DFT results

1. a-LaAlO$_{3}$, reaction Al-O + H2 → Al-H + H-O of one molecule with one Al-O bond, at one 1.71 Å bond selected for low product energy, attacked Al coordinated by 4 O, leaving O by 1 Al and 2 La, its other bonds at 128° and 130° to the breaking bond: r2SCAN+rVV10 (remark: a learned potential made the glass) computed HOMO–LUMO gap at Γ of the initial molecule-free cell 3.95 eV
2. BN (boron nitride) (F$\bar{4}$3m, #216), Si$_\text{B}$–V$_\text{B}$, charge 0, spin 1, about Cs symmetry, nucleus: B with 4 N at 1.50 to 1.58 Å, 3.09 Å from the atom with the most spin, mean of 2 alike: PBEsol on HSE06 geometries isotropic component of the boron-11 hyperfine interaction -5.33 MHz, axial part b of the boron-11 hyperfine tensor (where A∥ = a + 2b) 0.89 MHz, e²qQ/h for ¹¹B -0.61 MHz, spin density integrated over the atom's Voronoi cell -0.002 electrons
3. hydroxylated wurtzite ZnO(10$\bar{1}$0) with 3.0 terminal OH, 3.0 bridging OH and 3.0 H$_{2}$O per nm², Cl atom (in Cl3Ti; bonded to Ti; one of 3 alike) of the adsorbed product of the step O-H* + TiCl4 → O-TiCl3* + HCl, adsorbed at an areal density of 0.75/nm²: r2SCAN+rVV10 (remark: the product may have lower forms) Cl–Ti bond length 2.32 angstrom, vertical offset Δz from the highest non-H atom of the pre-adsorption surface 1.4 angstrom
4. Hf(CH$_{3}$O)(CH$_{3}$)* → Hf(CH$_{3}$)* + CH$_{3}$O* on Hf/N-terminated HfN(100): optB88-vdW//rev-vdW-DF2 (remark: this method puts whole depositions too far uphill) reaction energy relative to isolated adsorbed species, without coadsorbate interactions 1.13 eV